HSE06+D3 predicts that aluminum monosulfide [#194] has a formation energy of -0.97 eV/atom. DFT (r2SCAN) gives Sc₅Mo₂ [#139] a bulk modulus of 79 GPa. r2SCAN+rVV10 gives Sc₅AsS₄ [#71] a shear modulus of 63 GPa and a Young's modulus of 157 GPa. DFT (r2SCAN) predicts that HfTa₃N₆ [#206] has a shear modulus of 112 GPa and a Young's modulus of 297 GPa. DFT (r2SCAN) gives Pd2PtCd [Cmmm] a formation energy of -0.29 eV/atom. r2SCAN+rVV10 predicts that TaNi₂Se₂S [#11] has a formation energy of -0.66 eV/atom. r2SCAN+rVV10 gives the (110) surface of galena (lead sulfide) [#225] a surface energy of 0.47 J/m2. DFT (r2SCAN) predicts that BaIn₂ [#74] has a density of 6.23 g/cm³, a cohesive energy of 2.93 eV/atom and a states at Fermi level of 0.19 per eV per atom. r2SCAN+rVV10 predicts that CuPt-ordered GaAlAs2 [R3m] has a density of 4.53 g/cm³, an energy above competing phases of 3 meV/atom and a cohesive energy of 3.74 eV/atom. r2SCAN+rVV10 gives the neutral point defect V_Cu in chalcopyrite copper gallium diselenide a change of the net moment by a vacancy of 0.00 μB. DFT (r2SCAN) gives a dilute P solute in Ti3MoC3 [Cmcm] a heat of solution of P on C's site of 0.29 eV, a heat of solution of P on C's site at saturation of 2.24 eV and a change of volume by one atom of P on C's site of 11.0 Å³. r2SCAN, against HSE06's band edges gives the point defect Znᵢ in SrMg₂O₃ [#71] a defect's donor level, below the conduction-band bottom of 1.77 eV, a defect's acceptor level, above the valence-band top of 4.30 eV and a defect's deepest level, from the nearer band edge of 1.77 eV. r2SCAN+rVV10 predicts that the (100) surface of potassium tetratitanate [#12] has an ionization energy of 4.45 eV. DFT (r2SCAN) predicts that SbAsSe₃ [#62] has a net magnetic moment of 0.00 μB/atom. derived from HSE06, and from the study of doping limits (r2SCAN, against HSE06's band edges) gives AgCd₂GaO₄ [#121] a span between the two doping limits of 0.54 eV. r2SCAN+rVV10 predicts that MgGeTeO₆ [#163] has a density of 5.53 g/cm³, an energy above competing phases of 2 meV/atom and a cohesive energy of 4.69 eV/atom.